δ′-LiAl3 (Pm-3m): theory against experiment

Lattice constant a. Calculations give 4.001 Å with DFT (PBEsol), 4.051 Å with revPBE, 4.016 Å with HSE06 hybrid DFT, 4 Å with r2SCAN meta-GGA, 4.017 Å with rVV10, 3.989 Å with MS2, 4.033 Å with optB88-vdW, 4.026 Å with DFT (PBE), 3.964 Å with DFT-LDA, 4.014 Å with vdW-DF3-opt2, 4.013 Å with PBE0, 3.986 Å with r2SCAN+D4, 4.084 Å with BLYP and 3.94 Å with HSE06+D3. In the lab it is 4.01 Å (δ' (L12)).